Calculated properties

Compound; Symmetry; Method; Mean Mn spin magnetic moment including the spin polarization it induces [Bohr magnetons]
BaPb2MnCl8; P2/m; r²SCAN+U+rVV10; 5